DFT results

| Compound | Symmetry | System | Functional | Remark | Result |
|---|---|---|---|---|---|
| WC | P6̄m2, hexagonal | Re impurity, rich limits set by the pure elements or spontaneous vacancies, ignoring other compounds | RPBE on r²SCAN geometries | the same calculation in r2SCAN missed its lab check | equilibrium activation energy of diffusion by W vacancies, from its most stable site (W-rich) 9.96 eV; equilibrium activation energy of diffusion by W vacancies, from its most stable site (C-rich) 9.55 eV |
| WSi₂ | I4/mmm, tetragonal | V impurity, rich limits set by the pure elements or spontaneous vacancies, ignoring other compounds | optB86b-vdW on r²SCAN geometries | the same calculation in r2SCAN missed its lab check; may not be converged with the cell's size; this route is in doubt | equilibrium activation energy of diffusion by W vacancies, from its most stable site (W-rich) 9.44 eV; equilibrium activation energy of diffusion by W vacancies, from its most stable site (Si-rich) 8.52 eV |